DFT results

Formula, Space group, observed, Method, Remark, Result
La2GaGe3, Pmm2, -, DFT-r2SCAN, -, Fermi-level DOS projected onto La 5d orbitals (per eV per La atom) 0.50; Fermi-level DOS projected onto La 4f orbitals (per eV per La atom) 0.16; Fermi-level DOS projected onto Ga 4s orbitals (per eV per Ga atom) 0.076; Fermi-level DOS projected onto Ga 4p orbitals (per eV per Ga atom) 0.23; Fermi-level DOS projected onto Ge 4s orbitals (per eV per Ge atom) 0.12; Fermi-level DOS projected onto Ge 4p orbitals (per eV per Ge atom) 0.30
C10H4F2O2S, Pnma, -, r2SCAN+rVV10, -, mean Bader basin volume V_Bader of C 9.5 Å^3; mean Bader basin volume V_Bader of H 6.1 Å^3; mean Bader basin volume V_Bader of O 14.2 Å^3; mean Bader basin volume V_Bader of S 24.5 Å^3; mean Bader basin volume V_Bader of F 16.1 Å^3
Cu8Ga3, C2/m, -, DFT-r2SCAN, -, V/N 12.2 A^3/atom
V6NiPd, Pm-3, -, DFT-r2SCAN, -, zz component of the V electric-field-gradient tensor in its principal axis system 2.25 ×10²¹ V/m²; asymmetry parameter η of the V EFG tensor 0.29; V NQCC (absolute value) 2.83 MHz; highest nuclear quadrupole resonance frequency of vanadium 0.601 MHz; zz component of the Ni electric-field-gradient tensor in its principal axis system 0.35 ×10²¹ V/m²; asymmetry parameter η of the Ni EFG tensor 0.53
TaNi4Pd, F-43m, -, DFT-r2SCAN, -, V/N 12.1 A^3/atom
Ba2CaH6, P-3m1, -, DFT-r2SCAN, -, ΔE_hull 46 meV atom⁻¹; cohesive energy 2.84 eV/atom; ρ_calc 3.66 g/cm3
SrAu6Al, P4/mmm, -, DFT-r2SCAN, -, average interband ε₂ between 800 and 2500 nm 45
TlHg3Sb2Br3, Pbcm, -, r2SCAN+rVV10, -, mean Bader basin volume V_Bader of Tl 33.1 Å^3; mean Bader basin volume V_Bader of Hg 28.3 Å^3; mean Bader basin volume V_Bader of Sb 30.2 Å^3; mean Bader basin volume V_Bader of Br 36.2 Å^3
TaCoB4, P6/mmm, -, DFT-r2SCAN, -, heat of formation -0.36 eV/atom
Cs2Hg3S4, Ibam, -, r2SCAN+rVV10, -, K_0 28 GPa
Ir4Al, I4/m, -, DFT-r2SCAN, -, unscreened Drude plasma energy 4.00 eV; smallest principal value of unscreened ħω_p 3.69 eV; lowest bulk plasmon energy 15.76 eV; plasmonic figure of merit −ε′/ε″ at 633 nm 0.11; percentage of solar radiation absorbed by an opaque slab 33 %; daylight transmission at 10 nm thickness 9 %
BaSrCuSi3, Fmmm, -, DFT-r2SCAN, -, ε_2 at 0.5 eV excluding the intraband (Drude) term 12; ε_2 at 0.75 eV excluding the intraband (Drude) term 13; ε_2 at 1 eV excluding the intraband (Drude) term 22; ε_2 at 1.25 eV excluding the intraband (Drude) term 12; ε_2 at 1.5 eV excluding the intraband (Drude) term 13; ε_2 at 2 eV excluding the intraband (Drude) term 9.8
Mg3Rh2Cu3, Pmmm, -, DFT-r2SCAN, -, number of 4d electrons per rhodium atom in filled states 8.9; occupied Rh 4d band centre relative to E_F -2.30 eV; number of 3d electrons per copper atom in filled states 9.8; occupied Cu 3d band centre relative to E_F -3.03 eV
SrIn2Ga, P4/nmm, -, DFT-r2SCAN, -, density of states at the Fermi level 0.38 per eV per atom
Ba2Mg5Zn5, Pmmm, -, DFT-r2SCAN, -, d_NN(Zn–Zn) 2.64 Å; Mg–Zn nearest-neighbor distance 2.80 Å; Ba–Zn nearest-neighbor distance 3.42 Å
Ca3AlP3, Cmce, -, DFT-r2SCAN, -, average net Bader charge per Ca atom 1.45 e; average net Bader charge per Al atom 2.10 e; average net Bader charge per P atom -2.15 e
CaAu3In3, Pmmn, -, DFT-r2SCAN, -, average net Bader charge per Ca atom 1.48 e; average net Bader charge per Au atom -1.01 e; average net Bader charge per In atom 0.51 e
K3Zn2Cl2F5, I4/mmm, -, DFT-HSE06, -, calculated smallest valence-to-conduction band separation at the same k-point 6.04 eV; calculated band gap including spin-orbit coupling 6.03 eV
RbTiPo2, C2/c, -, r2SCAN+rVV10, -, number of 4p electrons per rubidium atom in filled states 6.0; VBM-referenced center of mass of the occupied Rb 4p partial DOS -11.63 eV; number of 3d electrons per titanium atom in filled states 2.8; VBM-referenced center of mass of the occupied Ti 3d partial DOS -1.27 eV; number of 6p electrons per polonium atom in filled states 4.7; VBM-referenced center of mass of the occupied Po 6p partial DOS -1.97 eV
La5AsTe4, I4/mmm, -, r2SCAN+rVV10, -, ε_2 at 0.5 eV excluding the intraband (Drude) term 17; ε_2 at 0.75 eV excluding the intraband (Drude) term 12; ε_2 at 1 eV excluding the intraband (Drude) term 3.9; ε_2 at 1.25 eV excluding the intraband (Drude) term 2.4; ε_2 at 1.5 eV excluding the intraband (Drude) term 2.3; ε_2 at 2 eV excluding the intraband (Drude) term 3.3
Li2BaMg(PO4)2, P-3, -, DFT-r2SCAN, -, V/N 11.1 A^3/atom
Tl2Zr2SnSe6, C2/m, -, r2SCAN+rVV10, -, average net Bader charge per Tl atom 0.60 e; average net Bader charge per Zr atom 2.03 e; average net Bader charge per Sn atom 0.99 e; average net Bader charge per Se atom -1.04 e
MgZrGa2, P4/mmm, -, DFT-r2SCAN, -, Fermi-level DOS projected onto Zr 4d orbitals (per eV per Zr atom) 0.65; Fermi-level DOS projected onto Ga 4s orbitals (per eV per Ga atom) 0.033; Fermi-level DOS projected onto Ga 4p orbitals (per eV per Ga atom) 0.14
CsRbMoSeS2, C2/m, -, r2SCAN+rVV10, -, hole mass along the b-axis 2.2 m₀; valence-band hole effective mass at an angle of 7° to the reciprocal axis a* 4.4 m₀; valence-band hole effective mass at an angle of 7° to c 5.3 m₀
Cs2SrBrCl3, Immm, -, r2SCAN+rVV10 shifted to the HSE06 gap, -, optical absorption edge at 1 μm⁻¹ (direct transitions only) 6.13 eV; calculated energy difference ΔE (absorption onset minus band gap) 0.12 eV; optical absorption edge at 10 μm⁻¹ (direct transitions only) 7.07 eV; optical absorption coefficient for vertical transitions at a wavelength of 589 nm 0.00 per μm; theoretical maximum power conversion efficiency of a 0.5 μm thick solar cell from direct absorption 0.0 %
α-Dy2S3, -, band gap = 1.77 eV (orthorhombic), DFT-HSE06, 4f levels left out, calculated E_g 1.48 eV
Ba(H2PO4)2, Pccn, -, DFT-r2SCAN, -, mean Bader basin volume V_Bader of Ba 24.5 Å^3; mean Bader basin volume V_Bader of H 1.4 Å^3; mean Bader basin volume V_Bader of P 2.9 Å^3; mean Bader basin volume V_Bader of O 17.0 Å^3
C18H20MnN4O8, P-1, -, r2SCAN+rVV10, -, average net Bader charge per N atom -1.43 e; average net Bader charge per H atom 0.21 e; average net Bader charge per Mn atom 1.61 e; average net Bader charge per C atom 0.56 e; average net Bader charge per O atom -1.27 e
Tl2HgNpI6, R3, -, r2SCAN+U, -, magnetic moment per atom 0.30 Bohr magnetons per atom
RbPbCuCl4, P21/m, -, r2SCAN+rVV10, -, Cu–Cl nearest-neighbor distance 2.21 Å; Pb–Cl nearest-neighbor distance 2.94 Å; Rb–Cl nearest-neighbor distance 3.18 Å
Sr2CuF6, I4/mmm, "Sr2CuF6 (P-4b2): density = 4.36 g/cm³ (X-ray density, X-ray powder diffraction)", DFT-r2SCAN, -, ΔE_hull 79 meV atom⁻¹; cohesive energy 4.79 eV/atom; ρ_calc 4.86 g/cm3
SmCoC2, Amm2, -, DFT-r2SCAN, -, average net Bader charge per Sm atom 1.75 e; average net Bader charge per Co atom 0.14 e; average net Bader charge per C atom -0.94 e